S5 Se3 Zn8 (space group P3m1, trigonal) by PBEsol => hole mass (harmonic mean over directions) 0.390 m_e